With r2SCAN, we obtain for Cs2LaBiSe4 (P2/m) an a-axis length of 7.645 Å, a b lattice parameter of 4.421 Å, a c-axis length of 8.763 Å, a crystal density of 5.448 g cm⁻³, an average nearest-neighbor distance of 3.158 Å and a β (conventional cell) of 106.9 °.